compound & system & theory & remark & result \\
\hline
perovskite SrTiO$_3$ with 1 Ti replaced by Mg and 2 Sr by La in a supercell of 4 formula units & most favorable arrangement found, cell and ions relaxed, space group P1, pseudo-cubic axes with a ≤ b ≤ c, monodomain fixed-strain response at 0 K & GGA-PBEsol & the same calculation in r2SCAN+rVV10 missed its lab check; the cell is polar, so this may be a frozen ferroelectric's response; omits the quantum motion that keeps real SrTiO3 non-polar & permittivity between fields of ±1 MV/cm (along a) 107; polarization induced by 1 MV/cm (along a, in the stiffer sense) 8.70 μC/cm²; energy density stored at 1 MV/cm (along a, in the stiffer sense) 3.69 J/cm³; polarization induced by 1 MV/cm (along a, in the softer sense) 10.00 μC/cm²; energy density stored at 1 MV/cm (along a, in the softer sense) 4.26 J/cm³ \\
perovskite SrHfO$_3$ with 2 substitutional Ta_Hf and 1 V_Sr in 8 formula units & most favorable arrangement found, cell and ions relaxed, space group P1, pseudo-cubic axes with a ≤ b ≤ c, monodomain fixed-strain response at 0 K & r2SCAN+rVV10 with PBEsol's Born charges and ε∞ & not checked against measurements; the cell is polar, so this may be a frozen ferroelectric's response & permittivity between fields of ±1 MV/cm (along b) 35.2; polarization induced by 1 MV/cm (along b, in the stiffer sense) 3.01 μC/cm²; energy density stored at 1 MV/cm (along b, in the stiffer sense) 1.50 J/cm³; polarization induced by 1 MV/cm (along b, in the softer sense) 3.04 μC/cm²; energy density stored at 1 MV/cm (along b, in the softer sense) 1.52 J/cm³ \\
TiO$_2$ in its anatase form & (100) film at +1% biaxial strain, space group Imma, the ideal anatase cell's axes, single domain at 0 K and fixed strain & GGA-PBEsol & the same calculation in r2SCAN+rVV10 missed its lab check & permittivity between fields of ±1 MV/cm (normal to the film) 56.4; polarization induced by 1 MV/cm (normal to the film) 4.91 μC/cm²; energy density stored at 1 MV/cm (normal to the film) 2.44 J/cm³ \\
rutile TiO$_2$ with 1 Ti replaced by Ba and 1 oxygen vacancy in a supercell of 8 formula units & lowest-energy config. found, zero-stress cell, s.g. Cm, ideal-rutile axes a ≤ b, monodomain, const. strain, 0 K & DFT-LDA & the same calculation in r2SCAN+rVV10 missed its lab check; the rutile cell is partly reconstructed; undoped rutile TiO2 comes out much too soft & permittivity between fields of ±1 MV/cm (along c) 26.0; polarization induced by 1 MV/cm (along c, in the stiffer sense) 2.21 μC/cm²; energy density stored at 1 MV/cm (along c, in the stiffer sense) 1.10 J/cm³; polarization induced by 1 MV/cm (along c, in the softer sense) 2.22 μC/cm²; energy density stored at 1 MV/cm (along c, in the softer sense) 1.11 J/cm³ \\
Ruddlesden-Popper Sr3Ti2O7 with 1 Hf for Ti in 2 formula units & stress-free, space group C2, the ideal Ruddlesden-Popper cell's axes a ≤ b, single domain at 0 K and fixed strain & r2SCAN+rVV10 with PBEsol's Born charges and ε∞ & this method missed its lab check; the cell is polar, so this may be a frozen ferroelectric's response & permittivity between fields of ±1 MV/cm (along b) 99.1; polarization induced by 1 MV/cm (along b) 8.69 μC/cm²; energy density stored at 1 MV/cm (along b) 3.58 J/cm³ \\
perovskite SrTiO3 with 1 Si for Ti in 8 formula units & stress-free, space group R-3, pseudocubic axes a ≤ b ≤ c, single domain at 0 K and fixed strain & r2SCAN+rVV10 with PBEsol's Born charges and ε∞ & this method missed its lab check; omits the quantum motion that keeps real SrTiO3 non-polar & permittivity between fields of ±1 MV/cm (along c) 174; polarization induced by 1 MV/cm (along c) 15.31 μC/cm²; energy density stored at 1 MV/cm (along c) 5.87 J/cm³ \\
perovskite BaTiO$_3$ with 1 Y and 1 Nb both substituting for Ti per 8 formula units & T = 0 K, single domain, strain fixed at the zero-stress geometry, most favorable configuration found, SG Cm, pseudocubic a ≤ b ≤ c & r2SCAN+rVV10 with PBEsol's Born charges and ε∞ & this method missed its lab check; seems to include a switch that may be irreversible; the cell is polar, so this may be a frozen ferroelectric's response & permittivity between fields of ±1 MV/cm (along b) 97.8; polarization induced by 1 MV/cm (along b, in the stiffer sense) 3.25 μC/cm²; energy density stored at 1 MV/cm (along b, in the stiffer sense) 1.56 J/cm³; polarization induced by 1 MV/cm (along b, in the softer sense) 13.88 μC/cm²; energy density stored at 1 MV/cm (along b, in the softer sense) 6.15 J/cm³ \\
rutile TiO2 with 1 Pb for Ti and 1 O vacancy in 12 formula units & lowest arrangement found, stress-free, space group Pm, the ideal rutile cell's axes a ≤ b, single domain at 0 K and fixed strain & DFT-LDA & the same calculation in r2SCAN+rVV10 missed its lab check; the rutile cell is partly reconstructed; the rutile cell can't hold a distortion that may lower it; the cell is polar, so this may be a frozen ferroelectric's response; undoped rutile TiO2 comes out much too soft & permittivity between fields of ±1 MV/cm (along c) 183; polarization induced by 1 MV/cm (along c, in the stiffer sense) 15.12 μC/cm²; energy density stored at 1 MV/cm (along c, in the stiffer sense) 6.72 J/cm³; polarization induced by 1 MV/cm (along c, in the softer sense) 17.10 μC/cm²; energy density stored at 1 MV/cm (along c, in the softer sense) 6.27 J/cm³ \\
anatase-phase TiO$_2$ in which germanium replaces 2 of the titanium atoms in 8 formula units & single SQS cell of C2/m symmetry, stress-free lattice, ideal anatase axes chosen so that a ≤ b, single domain, mechanically clamped response at 0 K & r2SCAN+rVV10 with PBEsol's Born charges and ε∞ & this method missed its lab check & permittivity between fields of ±1 MV/cm (along b) 35.2; polarization induced by 1 MV/cm (along b) 3.03 μC/cm²; energy density stored at 1 MV/cm (along b) 1.51 J/cm³ \\
(Y, Ta) co-doped rutile TiO$_2$ with 1 Y and 1 Ta on Ti sites in 16 formula units & lowest-energy config. found, zero-stress cell, s.g. Cm, ideal-rutile axes a ≤ b, monodomain, const. strain, 0 K & DFT-LDA & the same calculation in r2SCAN+rVV10 missed its lab check; the rutile cell can't hold a distortion that may lower it; functionals disagree on how polar it is; the cell is polar, so this may be a frozen ferroelectric's response; undoped rutile TiO2 comes out much too soft & permittivity between fields of ±1 MV/cm (along b) 193; polarization induced by 1 MV/cm (along b, in the stiffer sense) 16.58 μC/cm²; energy density stored at 1 MV/cm (along b, in the stiffer sense) 6.80 J/cm³; polarization induced by 1 MV/cm (along b, in the softer sense) 17.50 μC/cm²; energy density stored at 1 MV/cm (along b, in the softer sense) 7.29 J/cm³ \\
(In, Sb) co-doped anatase TiO$_2$ (2 In_Ti + 2 Sb_Ti in 8 f.u.) & most stable configuration found, cell and ions fully relaxed, P2221 symmetry, ideal anatase axes (a ≤ b), single-domain response at fixed strain, T = 0 K & r2SCAN+rVV10 with PBEsol's Born charges and ε∞ & this method missed its lab check & permittivity between fields of ±1 MV/cm (along b) 20.2; polarization induced by 1 MV/cm (along b) 1.70 μC/cm²; energy density stored at 1 MV/cm (along b) 0.85 J/cm³ \\
(111) SrTiO$_3$/LaScO$_3$ perovskite SL & 3 and 1 cation planes in turn, stress-free, space group P1, pseudocubic axes a ≤ b ≤ c, single domain at 0 K and fixed strain & GGA-PBEsol & the same calculation in r2SCAN+rVV10 missed its lab check; the cell is polar, so this may be a frozen ferroelectric's response; omits the quantum motion that keeps real SrTiO3 non-polar & permittivity between fields of ±1 MV/cm (normal to the layers) 93.9; polarization induced by 1 MV/cm (normal to the layers, in the stiffer sense) 7.76 μC/cm²; energy density stored at 1 MV/cm (normal to the layers, in the stiffer sense) 3.90 J/cm³; polarization induced by 1 MV/cm (normal to the layers, in the softer sense) 8.69 μC/cm²; energy density stored at 1 MV/cm (normal to the layers, in the softer sense) 4.49 J/cm³ \\